Computed values

Crystal & Case & Method & Remark & Zn 2p3/2 core-electron binding energy (CEBE) from the adsorbate-free substrate's vacuum level on a scale anchored to one measured line [eV] \\
\hline
fluorinated wurtzite ZnO(10-10), with 11.9 F per nm² & surface Zn atom (bonded to 3 O and F, and to O of the adsorbate; 2.5 Å below the adsorbate-free surface's top heavy atom) beside reacted HCOOH (split into CHO2 (on Zn) and H (on O)), coverage 0.75 per nm² & HSE06 ΔSCF on r2SCAN+rVV10 geometries & its lab check passed, but had no case like this; the surface is metastable, as it has a lower form; its calibration, in a metal, may not carry over; other products may be lower & 1028.64 \\
clean amorphous InGaZnO₄ surface & Zn atom (in C2H5Zn; bonded to C, and to 2 O of the surface) of reacted ZnEt2 (split into C2H5Zn (on O) and C2H5 (on In)), coverage 0.86 per nm² & HSE06 ΔSCF on r2SCAN+rVV10 geometries & its lab check passed, but had no case like this; one small patch, and a learned potential made the glass; its calibration, in a metal, may not carry over; other products may be lower & 1027.26 \\